According to LAK on r2SCAN geometries, an O atom (bonded to 1 In, 1 Ga and 1 Zn at 1.89 to 2.10 Å) in InGaZnO₄ (amorphous, low density, 5.53 g/cm³) (quenched sample no. 2, free of defects) (remark: such values missed their lab check; a learned potential made the glass; the sign means little, as η is near 1) has a ¹⁷O quadrupole coupling C_Q (eQV_zz/h) of 3.54 MHz.